Formula, Space group, System, Functional, Remark, Electron affinity [eV]
clinopyroxene MnGeO3, -, "(001) face, 5.2 Å film", HISS, not the ground state, 2.96
IrSF, -, two-dimensional crystal, DFT-PBEsol, doubtful, 3.88
trigonal CaSn2Te3, "P-3m1, trigonal", "(11-20) face, 4.5 Å film", DFT (LDA), -, 3.54
trigonal ScCuSe2, "P3m1, trigonal", "(11-20) face, 11.7 Å film", DFT-r2SCAN, -, 3.78
tetragonal LiAlSe2, "I-42d, tetragonal", "(110) face, 6.2 Å film", DFT (LDA), -, 3.79
orthorhombic CdZn4S3Te2, "Imm2, orthorhombic", "(010) face, 8.1 Å film", HISS+SOC, -, 3.43
monoclinic K2CdSnS4, "C2, monoclinic", "(100) face, 14.2 Å film", DFT (LDA), -, 3.99
monoclinic CoAlCl6, "C2, monoclinic", "two-dimensional crystal, 1 layer", r²SCAN+rVV10, -, 5.46